First-principles data

harmonic transition-state theory on optB88-vdW//rev-vdW-DF2 gives the reaction NiCp(NO)* → Ni(cyclo[CCHCHCHCH])(NO)* + H* on Al/Ni-terminated NiAl(110) precovered with 6.4 CH3 per nm² (0.94 nm² cell) (remark: the same calculation in rev-vdW-DF2 missed its lab check on clean surfaces' barriers; the layer rearranges into a higher form than its reference, and a lower one may exist; may be too fast, as any rise to the separated fragments isn't counted) a log10 of the forward rate coefficient in s⁻¹ at 200 °C of -11.8, a log10 of the forward rate coefficient in s⁻¹ at 300 °C of -7.5, a log10 of the forward rate coefficient in s⁻¹ at 400 °C of -4.4 and a base-10 logarithm of the reaction probability per incident gas molecule at 300 °C, if not blocked by the layer of -9.3.